Simulation summary

HSE predicts that a (001) slab of Sc2TaNbGe2 (~15 Å thick) has a DOS within ~0.2 eV of EF of 0.699 states/eV per atom.
r²SCAN gives Ti3Ge2 (100) (P4/mbm) (13.5-Å-thick slab) a DOS within ~0.2 eV of EF of 0.948 states/eV per atom.
GGA-PBEsol gives NbNi8 (I4/mmm) a DOS within ~0.2 eV of EF of 1.288 states/eV per atom, a spin polarisation of the electronic states near the Fermi level of -21.62 %, an arithmetic mean of the Voigt and Reuss shear moduli of 93.30 GPa, a Hill-averaged Young's modulus of 246.7 GPa, an elastic tensor component C11 of 385.7 GPa and an elastic tensor component C12 of 112.6 GPa.
HSE predicts that Pt4Ni3Sn (100) (I4/mmm) (9.7-Å-thick slab) (remark: doubtful: the cells may be in different spin or electronic states, so their differences needn't come from the stated change) has a DOS within ~0.2 eV of EF of 0.296 states/eV per atom, a spin polarisation of the electronic states near the Fermi level of -23.34 % and a highest spin moment of any atom of 1.419 Bohr magnetons.
rev-vdW-DF2 predicts that the (010) surface of Hf3PTe3 (P21/m) (9.6 Å film) has a DOS within ~0.2 eV of EF of 0.460 states/eV per atom.
HSEsol predicts that La2Pd2Au3 (001) (C2/m) (6.7-Å-thick slab) (remark: doubtful) has a DOS within ~0.2 eV of EF of 0.691 states/eV per atom.
DFT-LDA gives IrPtSi (F-43m) a DOS within ~0.2 eV of EF of 0.303 states/eV per atom and a ⟨vF⟩ of 10.26 10⁵ m/s.
HSE gives MgLaPd2Zn (I-4m2) a DOS within ~0.2 eV of EF of 0.412 states/eV per atom.